The (110) surface of ScFeGe2 (space group Pbam) was studied in DFT (r2SCAN), where its work function equals 3.88 eV.